Within PET-OMat-S (machine-learned potential), CaYRu2Si2 (space group No. 99) is found to have a frequency of the lowest Γ-point optical mode (negative values denote imaginary frequencies) of 122.3 1/cm.
Within WC, Ti2Cu5Pd (space group No. 139) is found to have a magnetic moment per atom of 0.18 μB per atom.